Computed values

[a mean-field microkinetic model on RPBE//rev-vdW-DF2 (worse than guessing on published processes)] Pt(acac)2/SiH₄ thermal ALD process for PtSi on Si-terminated PtSi(011) (b < a < c), doses: 10 Pa for 2 s then 100 Pa for 10 s, with 5 s purges, acac: acetylacetonate (remark: this model missed its lab check; the model has no sink for the precursor's carbon, so any that stays limits growth; saturation is unsure, as dense layers rebuild the surface; no growth of PtSi; that may be false, as this functional puts deposition too far uphill): net Pt growth per cycle (400 °C) = 0.00 atoms/nm², net Si growth per cycle (400 °C) = 0.00 atoms/nm²